Computed values

HMnCl<sub>3</sub> (#2), free-standing 2D crystal, 1-layer slab by r2SCAN (remark: not the ground state) -> maximum atom-resolved spin moment 4.545 μB
lithium aluminium oxide (#141), (110) face, 6.9 Å slab by PBEsol -> surface energy γ 2.1 J/m^2
Ba4LaSn3O12 (Im-3m), neutral Ba vacancy, 40-atom cell, from the pure elements by r2SCAN (remark: doubtful: it includes the strain energy of another functional's geometry) -> defect formation energy 9.6 eV
Ti<sub>3</sub>FeIr<sub>2</sub> (#123), (101) face, 8.4 Å slab by r2SCAN (remark: doubtful) -> electronic DOS in a window of about ±0.2 eV centered on the Fermi energy 0.640 states/eV per atom